Simulation summary

1. beta-Ga2O3 (space group C2/m), Al on Ga's site next to interstitial O, charge 0, at a 6-fold site of Ga and a 3-fold site of O, C1 symmetry: RPBE at r2SCAN's lattice O–O bond length at the defect (80-site supercell, single k-point) 1.466 angstrom, mean Al–O distance over 4 neighbors of the defect Al atom in a 80-site cell with one k-point 1.878 angstrom
2. (100)-oriented Si0.5Ge0.5 with a bare surface (tilted dimers, p(2×2) superstructure), O atom (bonded to O, and to Si of the surface) of intact adsorbed O2, adsorbate coverage of 0.82 per nm²: r2SCAN+rVV10 (remark: one random arrangement of the alloy; at best metastable, as a reacted form is lower) interatomic distance between bonded O atoms 1.49 angstrom, adsorbate–surface O–Si bond length 1.71 angstrom, Δz above the uppermost heavy atom of the adsorbate-free surface 1.1 angstrom
3. adsorbate-free Ge(100) with buckled Ge-Ge dimers in a p(2×2) arrangement, O atom (bonded to O, and to Ge of the surface; one of 2 alike) of intact adsorbed O2, adsorbate coverage of 0.78 per nm²: r2SCAN+rVV10 (remark: at best metastable, as a reacted form is lower) interatomic distance between bonded O atoms 1.47 angstrom, adsorbate–surface O–Ge bond length 1.87 angstrom, Δz above the uppermost heavy atom of the adsorbate-free surface 1.2 angstrom
4. monoclinic hafnium oxide, complex of an O self-interstitial and a Ti substitutional on Hf, defect charge +1, C1 point symmetry: HSE06 at r2SCAN's lattice O-O bond distance at the defect site 1.341 angstrom